Within r²SCAN+rVV10//rev-vdW-DF2, the sublimation Al2(C6H11O)2Cl4(s) → Al2(C6H11O)2Cl4(g) (C6H11O has SMILES [O-]C1CCCCC1) (molecular crystal, space group P-1, 1 formula unit per primitive cell) (remark: the same calculation in rev-vdW-DF2 missed its lab check on differences between like compounds) is found to have a static energy of sublimation ΔE_sub, phonons and molecular vibrations excluded of 144.7 kJ mol⁻¹ and a ΔH_subl at T = 298 K of 141.1 kJ mol⁻¹.
The initial uptake of RuO4 with no inhibitor on bare Ru(0001) versus amorphous SiO2 with 4.1 F per nm² (p_precursor = 10 Pa) was studied in transition-state theory on optB88-vdW//r²SCAN+rVV10 (no better than guessing on published processes) (remark: r2SCAN+rVV10 missed its lab check on sticking probabilities; first steps on ideal surfaces, not a film's selectivity; one patch of a glass that a learned potential made; the limits are for a further step that takes 1 s or no time; the slab has a lower form; this approach missed its lab check on selectivity; uptake on Ru(0001) may be too high; uptake on fluorinated SiO2 may be too high), where its lower limit of log10 of the uptake rate on Ru(0001) over that on fluorinated SiO2 (150 °C) equals 10.8, its lower limit of log10 of the uptake rate on Ru(0001) over that on fluorinated SiO2 (250 °C) equals 9.6, its lower limit of log10 of the uptake rate on Ru(0001) over that on fluorinated SiO2 (350 °C) equals 8.6, its upper limit of log10 of the uptake rate on Ru(0001) over that on fluorinated SiO2 (150 °C) equals 23.5, its upper limit of log10 of the uptake rate on Ru(0001) over that on fluorinated SiO2 (250 °C) equals 22.2 and its upper limit of log10 of the uptake rate on Ru(0001) over that on fluorinated SiO2 (350 °C) equals 21.3.
cyclo[CH(SiH3)CHCHCHCH] adsorbed on Si/Ti-terminated C54-TiSi2(131) (axes a < b < c) was studied in rev-vdW-DF2, where its closest Si(ads)–Ti(surf) contact equals 2.62 Å, its closest H(ads)–Ti(surf) contact equals 1.83 Å, its closest C(ads)–Ti(surf) contact equals 2.24 Å, its closest C(ads)–Si(surf) contact equals 1.93 Å, its length of the longest Si-H bond within the adsorbed species equals 1.69 Å and its d_Si–C of the adsorbed species equals 1.94 Å.
Within transition-state theory on r²SCAN+rVV10, the reaction O-H* + MoCl5 → O-MoCl4* + HCl at a full inhibitor layer of acetic acid (bound by AcOH + OH* → C2H3O2* + H2O; 5.4 per nm²), less one molecule per cell, on amorphous Al₂O₃ with 7.2 OH per 100 Å² of surface (A = 1.11 nm², P = 10 Pa) (remark: not checked against measurements; a surface atom is drawn up, over an unknown barrier; from a constrained structure, not a true saddle; one patch of a glass that a learned potential made; the reference layer relaxed to a lower form; the slab has a lower form; the top may be a constrained point on the way into the layer; with estimated vibrations) is found to have a common logarithm of the net per-site reaction rate in s⁻¹ at 250 °C, competition from other reactions ignored of -14.0, a common logarithm of the net per-site reaction rate in s⁻¹ at 400 °C, competition from other reactions ignored of -11.4 and a common logarithm of the net per-site reaction rate in s⁻¹ at 550 °C, competition from other reactions ignored of -9.8.
N/Al₃Ta(110) adlayer system with atomic N on the Al termination (simulation cell of 1.4 nm² in the surface plane) was studied in optB88-vdW//rev-vdW-DF2 (remark: not checked against measurements), where its mean reaction energy per adsorbate for forming the adlayer from N₂(g), at 0.7 nm⁻² equals -0.94 eV and its mean reaction energy per adsorbate for forming the adlayer from N₂(g), at 2.2 nm⁻² equals -1.11 eV.
a two-atom system of uncharged Ne and Mg in free space (lowest-energy state found, zero impact parameter, as a function of c.m. collision energy) was studied in scalar-relativistic LDA (remark: not checked against measurements), where its turning-point distance for a collision energy of 1000 eV equals 0.3258 Å and its turning-point distance for a collision energy of 3000 eV equals 0.1942 Å.
Within rev-vdW-DF2, acac(ads) + HCOOH(ads) → Hacac(ads) + HCOO(ads) on Ir(111) (Hacac: acetylacetone (enol), acac: acetylacetonate) (remark: not checked against measurements) is found to have a surface reaction energy ΔE, each adsorbate in its own cell of -0.51 eV.
the gas-phase reaction Al(Me-amd)(C2H5)2 → Al(Me-amd)(C2H5) + C2H5 (Me-amd: N,N'-dimethylacetamidinate) was studied in ωB97M-V//PBE0-D3(BJ) (remark: not checked against measurements), where its enthalpy of reaction at 298 K equals 346.0 kJ mol⁻¹.
Within r²SCAN-D4//ωB97X-D3(BJ), the gas-phase addition WOCl4 + HI → W(OH)Cl4I (remark: not checked against measurements) is found to have an activation enthalpy at 298 K relative to the separated reactants on the singlet surface of 78.5 kJ mol⁻¹.
The reaction O-VOCl2* + H2O → O-VOCl(OH)* + HCl (co-reactant's ligand exchange; following O-H* + VOCl3 → O-VOCl2* + HCl; the grafted V is bonded to one O of the surface) on hydroxylated α-cristobalite SiO₂(101) with 4.9 single silanols per nm² (1.63 nm² slab cell) was studied in transition-state theory on rev-vdW-DF2//r²SCAN+rVV10 (remark: r2SCAN+rVV10 missed its lab check on barriers; the products lie above the transition state), where its log10 k_ads→TS (k in s⁻¹) at 300 °C equals 6.6 and its log10 k_ads→TS (k in s⁻¹) at 400 °C equals 7.3.
the aqueous conversion of [Ru(NH2OH)3(H2O)3]³⁺ (octahedral, doublet, ligand bound by 2 O on N and 1 amine N, protonated at O on N and amine N ×2) to [Ru(NH2OH)3(H2O)3]³⁺ (octahedral, doublet, ligand bound by 1 O on N and 2 amine N, protonated at O on N ×2 and amine N) (ligand, in any protonation state: hydroxylamine) was studied in ωB97M-V/SMD//B3LYP-D4 with 12 explicit outer waters and a learned potential's vibrations (remark: not checked against measurements; unsure by about 10 kJ/mol), where its ΔG° at 25 °C equals 23.0 kJ mol⁻¹.
Within PBEsol + defect scattering theory, Ta incorporated on the Si sublattice in CoSi (P2₁3) (remark: not checked against measurements; only the initial slope, as a whole at.% may add far less; may not be converged with the cell's size) is found to have a Δρ0/c in the dilute limit of 70.0 μΩ cm per at.%.
the reaction AlH(CH3)2Cl* → Al(CH3)2Cl* + H* on Al/Ir-terminated IrAl(110) was studied in harmonic transition-state theory on RPBE//rev-vdW-DF2 (remark: a bond is so stretched that an adsorbate may be little more than its pieces), where its log10 of the rate constant of the forward reaction in s⁻¹ at 200 °C equals 12.4, its log10 of the rate constant of the forward reaction in s⁻¹ at 300 °C equals 12.6 and its log10 of the rate constant of the forward reaction in s⁻¹ at 400 °C equals 12.7.
the aqueous conversion of [Ce(C2H4O2)(OH)(H2O)7]³⁺ (capped square antiprismatic, singlet, ligand bound by 1 carboxyl O, protonated at carboxyl O) to [Ce(C2H4O2)(OH)(H2O)6]³⁺ (square antiprismatic, singlet, ligand bound by 1 carboxyl O, protonated at carboxyl O) (balanced by liquid water; ligand, in any protonation state: acetate) was studied in LC-ωPBE-D3(BJ)/SMD//B3LYP-D4 with no outer waters (remark: not checked against measurements), where its ΔG° at 25 °C equals 0.0 kJ mol⁻¹.
Within ωB97M-V//ωB97X-D3(BJ), gaseous SnMeEt (name: ethyl(methyl)tin) is found to have a GS spin multiplicity of 1.
P substituting for Ni at the coincidence interface of NiAl(110) with bcc Ta(110) (substituting for Ni 1.1 Å from the interface plane, one solute atom per 0.70 nm², matched at 2:3 surface cells, rotated by 0°, Ta strained by 0.1% and 0.1%) was studied in r2SCAN (remark: not checked against measurements; an idealized interface, with no sites tried inside the Ta), where its bulk-to-segregation-site energy difference for the solute, substitutional in bulk NiAl as reference (negative = exothermic segregation) equals -1.07 eV.